Calculated properties

Crystal	Space group	Case	Theory	Net spin on the atom (in its Voronoi cell) [electrons]
monoclinic HfO2	P21/c	Y on Hf's site next to interstitial Cu, charge +1, spin 1/2, about C1 symmetry, nucleus: Hf with 7 O at 2.05 to 2.20 Å and 1 Cu at 2.55 Å, 2.55 Å from the atom with the most spin	DD-PBE0 on HSE06 geometries	-0.005
4H-SiC	-	Ge-on-Si substitution complexed with a vanadium-on-Si substitution, 4H polytype, charge 0, spin 1/2, on the hexagonal site of Si and the quasi-cubic site of Si, about Cs symmetry, nucleus: Si with 4 C at 1.87 to 1.89 Å, 3.05 Å from the atom with the most spin, mean of 2 alike	DD-PBE0 on HSE06 geometries	0.008